First-principles data

Q: What does r2SCAN give for NaSe [Cmce] (remark: doubtful: it relaxed to a cell whose proportions differ from the given one's by over 8%)?
A: The cell volume per atom is 24.8 Å³ per atom.